{"formula": "tetragonal Ga2Nb3", "sg": "P4/mbm", "case": "neutral niobium monovacancy (V_{Nb}) (6-fold site), 30-atom supercell", "xc": "DFT-r2SCAN", "average outward displacement of the defect's nearest neighbors [angstrom]": -0.180, "maximum host-atom displacement [angstrom]": 0.305}
{"formula": "trigonal Zn5C2Te", "sg": "P31m", "case": "neutral zinc monovacancy (V_{Zn}) (site 2 of 2), -2% biaxial epitaxial strain on (0001) (ordered-phase indexing), 24-atom simulation cell", "xc": "DFT-PBE", "average outward displacement of the defect's nearest neighbors [angstrom]": 0.044, "maximum host-atom displacement [angstrom]": 0.319}
{"formula": "Ta2W2S7Se", "sg": "P3m1", "case": "neutral Se-on-S antisite (site 7 of 7), 36-atom cell", "xc": "PBE+D3(BJ)", "average outward displacement of the defect's nearest neighbors [angstrom]": 0.041, "maximum host-atom displacement [angstrom]": 0.049}
{"formula": "rhombohedral Si3C", "sg": "R-3m", "case": "neutral silicon monovacancy (V_{Si}) (next to 1 C), 32-atom supercell", "xc": "DFT-r2SCAN", "remark": "doubtful: a label or description may not fit the structure that was computed", "average outward displacement of the defect's nearest neighbors [angstrom]": 0.180}
{"formula": "cubic double perovskite strontium aluminum tantalate", "case": "neutral strontium antisite on the tantalum site (Sr_{Ta}), 40-atom supercell", "xc": "DFT-PBE", "average outward displacement of the defect's nearest neighbors [angstrom]": 0.217, "maximum host-atom displacement [angstrom]": 0.497}
{"formula": "szomolnokite (H2FeSO5)", "sg": "C2/c", "case": "neutral oxygen monovacancy (V_{O}) (next to 2 H), 36-atom supercell", "xc": "DFT-PBEsol", "remark": "not the ground state", "average outward displacement of the defect's nearest neighbors [angstrom]": -0.744, "maximum host-atom displacement [angstrom]": 0.810}
{"formula": "Pt3Zn3Al2", "sg": "Pm", "case": "neutral Pt-on-Al antisite (13-fold site), 32-atom cell", "xc": "DFT-r2SCAN", "average outward displacement of the defect's nearest neighbors [angstrom]": 0.021, "maximum host-atom displacement [angstrom]": 0.294}
{"formula": "B20 cobalt monosilicide", "case": "neutral cobalt monovacancy (V_{Co}), 32-atom supercell", "xc": "DFT-PBEsol", "average outward displacement of the defect's nearest neighbors [angstrom]": -0.033, "maximum host-atom displacement [angstrom]": 0.089}
{"formula": "cubic MoV4Ta", "sg": "F-43m", "case": "neutral molybdenum monovacancy (v_{Mo}), 24-atom supercell", "xc": "DFT-PBEsol", "average outward displacement of the defect's nearest neighbors [angstrom]": 0.016, "maximum host-atom displacement [angstrom]": 0.095}
{"formula": "orthorhombic Ni3CoSi8", "sg": "Pmmm", "case": "neutral cobalt antisite on the nickel site (Co_{Ni}) (site 2 of 2), 24-atom supercell", "xc": "DFT-r2SCAN", "average outward displacement of the defect's nearest neighbors [angstrom]": -0.021, "maximum host-atom displacement [angstrom]": 0.023}
{"formula": "HfSi3O8", "sg": "P2", "case": "neutral Si vacancy (site 3 of 3), 24-atom cell", "xc": "DFT-PBE", "average outward displacement of the defect's nearest neighbors [angstrom]": 0.187, "maximum host-atom displacement [angstrom]": 0.332}
{"formula": "rock-salt AgCl", "sg": "Fm-3m", "case": "neutral Ag vacancy, 32-atom cell", "xc": "DFT-r2SCAN", "average outward displacement of the defect's nearest neighbors [angstrom]": 0.079, "maximum host-atom displacement [angstrom]": 0.079}